DFT results

Calculations on one H2O molecule in fluorinated silica glass (SiOF) at 7 at.% F (simulated as Si36F8O68) (at one cell's bottleneck, in a ring of 8 Si and 8 O atoms, centred 1.72 Å from the nearest atom of the undisturbed glass, closest contact H to F 1.91 Å) with PBE0-D3(BJ) on r²SCAN+rVV10 geometries (remark: not checked against measurements; the glass is a bond-switching model) yield an Ea for permeation (highest transition state on the easiest route through the glass vs. the free gas) of 0.26 eV and a diffusion activation energy ED (maximum along the most favourable pathway through the glass, measured from the most stable site) of 0.70 eV.
With PBE0-D3(BJ) on r²SCAN+rVV10 geometries, we obtain for one Kr atom in amorphous sp²-bonded BN (at one cell's bottleneck, in a ring of 7 B and 7 N atoms, centred 0.92 Å from the nearest atom of the undisturbed glass, closest contact Kr to B 1.93 Å) (remark: not checked against measurements; the glass is a bond-switching model; bonds of the glass change) an Ea for permeation (highest transition state on the easiest route through the glass vs. the free gas) of 6.27 eV and a diffusion activation energy ED (maximum along the most favourable pathway through the glass, measured from the most stable site) of 6.48 eV.
Calculations on one He atom in regular-density glassy SiO2 (structure created by bond switching) with rev-vdW-DF2 on r²SCAN+rVV10 geometries (remark: the same calculation in r2SCAN+rVV10 missed its lab check on average over such films; the glass is a bond-switching model) yield an overall permeation barrier along the optimal minimum-energy path (MEP) through the glass, referenced to the isolated gas species (5-cell median) of 0.12 eV and a diffusion energy barrier ΔE_diff (top of the easiest pathway through the glass, with the lowest-energy site as zero), median value for 5 cells of 0.17 eV.
Calculations on one Ne atom in HfSiO4 glass (at one cell's bottleneck, in a ring of 3 Hf, 2 Si and 5 O atoms, centred 2.01 Å from the nearest atom of the undisturbed glass, closest contact Ne to O 2.39 Å) with PBE0-D3(BJ) on r²SCAN+rVV10 geometries (remark: not checked against measurements; a learned potential made the glass) yield an Ea for permeation (highest transition state on the easiest route through the glass vs. the free gas) of 0.96 eV and a diffusion activation energy ED (maximum along the most favourable pathway through the glass, measured from the most stable site) of 1.00 eV.
With PBE0-D3(BJ) on r²SCAN+rVV10 geometries, we obtain for one N2 molecule in methyl-terminated OSG (SiCOH) with Me/Si ≈ 0.67 (Si27C18O45H54 cell) (remark: not checked against measurements; the glass is a bond-switching model; in some cells the top is approximate, as no saddle converged, or the gas only turns or shifts at the saddle, or what the saddle joins is unconfirmed, or one of the path's saddles is unconfirmed, so the barrier may be too low) an overall permeation barrier along the optimal minimum-energy path (MEP) through the glass, referenced to the isolated gas species (5-cell median) of 0.17 eV and a diffusion energy barrier ΔE_diff (top of the easiest pathway through the glass, with the lowest-energy site as zero), median value for 5 cells of 0.39 eV.
Calculations on one H2 molecule in Si2N2O glass (at one cell's bottleneck, in a ring of 5 Si and 5 N atoms, centred 2.09 Å from the nearest atom of the undisturbed glass, closest contact H to O 2.21 Å) with r²SCAN on r²SCAN+rVV10 geometries (remark: not checked against measurements; a learned potential made the glass) yield an Ea for permeation (highest transition state on the easiest route through the glass vs. the free gas) of 1.25 eV and a diffusion activation energy ED (maximum along the most favourable pathway through the glass, measured from the most stable site) of 1.13 eV.
Calculations on one Xe atom in hydrogenated amorphous silicon carbonitride (a-SiCN:H, 21 at.% H, Si46N32C26H28 cell) with r²SCAN on r²SCAN+rVV10 geometries (remark: not checked against measurements; the glass is a bond-switching model; in some cells counted from a lower form of the glass, or the gas only turns or shifts at the saddle) yield an overall permeation barrier along the optimal minimum-energy path (MEP) through the glass, referenced to the isolated gas species (5-cell median) of 4.90 eV and a diffusion energy barrier ΔE_diff (top of the easiest pathway through the glass, with the lowest-energy site as zero), median value for 5 cells of 4.29 eV.
With PBE0-D3(BJ) on r²SCAN+rVV10 geometries, we obtain for one H2 molecule in non-crystalline SiBCN with 8 atom % H (represented by Si28B24N54C8H10) (at one cell's bottleneck, in a ring of 4 Si, 3 B and 7 N atoms, centred 1.89 Å from the nearest atom of the undisturbed glass, closest contact H to N 1.93 Å) (remark: not checked against measurements; the glass is a bond-switching model; for the intact gas, which may also react with the glass) an Ea for permeation (highest transition state on the easiest route through the glass vs. the free gas) of 1.14 eV and a diffusion activation energy ED (maximum along the most favourable pathway through the glass, measured from the most stable site) of 1.34 eV.
With rev-vdW-DF2 on r²SCAN+rVV10 geometries, we obtain for one Ne atom in HfO2 glass (at one cell's bottleneck, in a ring of 5 Hf and 5 O atoms, centred 0.82 Å from the nearest atom of the undisturbed glass, closest contact Ne to O 2.18 Å) (remark: not checked against measurements; a learned potential made the glass; bonds of the glass change) an Ea for permeation (highest transition state on the easiest route through the glass vs. the free gas) of 2.30 eV and a diffusion activation energy ED (maximum along the most favourable pathway through the glass, measured from the most stable site) of 1.79 eV.
Calculations on one H2 molecule in Si40O70 model of amorphous SiOₓ with x = 1.75 with r²SCAN on r²SCAN+rVV10 geometries (remark: not checked against measurements; the glass is a bond-switching model) yield an overall permeation barrier along the optimal minimum-energy path (MEP) through the glass, referenced to the isolated gas species (5-cell median) of 0.47 eV and a diffusion energy barrier ΔE_diff (top of the easiest pathway through the glass, with the lowest-energy site as zero), median value for 5 cells of 0.52 eV.
Calculations on one CO2 molecule in amorphous Si4O5N2 (at one cell's bottleneck, in a ring of 7 Si, 3 N and 4 O atoms, centred 2.2 Å from the nearest atom of the undisturbed glass, closest contact O to O 2.42 Å) with r²SCAN on r²SCAN+rVV10 geometries (remark: not checked against measurements; a learned potential made the glass; for the intact gas, which may also react with the glass) yield an Ea for permeation (highest transition state on the easiest route through the glass vs. the free gas) of 2.94 eV and a diffusion activation energy ED (maximum along the most favourable pathway through the glass, measured from the most stable site) of 3.02 eV.
With rev-vdW-DF2 on r²SCAN+rVV10 geometries, we obtain for one He atom in Al2SiO5 glass (at one cell's bottleneck, in a ring of 3 Al, 3 Si and 6 O atoms, centred 1.71 Å from the nearest atom of the undisturbed glass, closest contact He to O 2.24 Å) (remark: not checked against measurements; a learned potential made the glass) an Ea for permeation (highest transition state on the easiest route through the glass vs. the free gas) of 0.74 eV and a diffusion activation energy ED (maximum along the most favourable pathway through the glass, measured from the most stable site) of 0.70 eV.
Calculations on one Xe atom in C96H54 model of a-C:H at 36 at% H (at one cell's bottleneck, in a ring of 21 C atoms, centred 1.62 Å from the nearest atom of the undisturbed glass, closest contact Xe to H 2.14 Å) with r²SCAN+rVV10 (remark: not checked against measurements; the glass is a bond-switching model) yield an Ea for permeation (highest transition state on the easiest route through the glass vs. the free gas) of 4.22 eV, a diffusion activation energy ED (maximum along the most favourable pathway through the glass, measured from the most stable site) of 3.05 eV and a change in the permeation barrier due to zero-point motion of 0.02 eV.
With PBE0-D3(BJ) on r²SCAN+rVV10 geometries, we obtain for one Ar atom in GeS2 glass (remark: not checked against measurements; a learned potential made the glass; in some cells the top is approximate, as no saddle converged, or what the saddle joins is unconfirmed, or the barrier is only a lower bound for its path) an overall permeation barrier along the optimal minimum-energy path (MEP) through the glass, referenced to the isolated gas species (5-cell median) of 0.48 eV and a diffusion energy barrier ΔE_diff (top of the easiest pathway through the glass, with the lowest-energy site as zero), median value for 5 cells of 0.71 eV.
Calculations on one H2O molecule in organosilicate glass (SiCOH) with 25% of its bridges as Si-CH2-Si (Si32C16O48H32 model) (at one cell's bottleneck, in a ring of 8 Si, 2 C and 6 O atoms, centred 1.51 Å from the nearest atom of the undisturbed glass, closest contact H to O 1.78 Å) with r²SCAN+rVV10 (remark: not checked against measurements; the glass is a bond-switching model) yield an Ea for permeation (highest transition state on the easiest route through the glass vs. the free gas) of 0.00 eV, a diffusion activation energy ED (maximum along the most favourable pathway through the glass, measured from the most stable site) of 0.53 eV and a change in the permeation barrier due to zero-point motion of 0.08 eV.
Calculations on one He atom in non-crystalline SiOCN with 11 atom % H (represented by Si40O40N18C10H14) (at one cell's bottleneck, in a ring of 9 Si, 6 N and 3 O atoms, centred 1.66 Å from the nearest atom of the undisturbed glass, closest contact He to H 1.85 Å) with r²SCAN+rVV10 (remark: not checked against measurements; the glass is a bond-switching model) yield an Ea for permeation (highest transition state on the easiest route through the glass vs. the free gas) of 0.22 eV, a diffusion activation energy ED (maximum along the most favourable pathway through the glass, measured from the most stable site) of 0.26 eV and a change in the permeation barrier due to zero-point motion of 0.04 eV.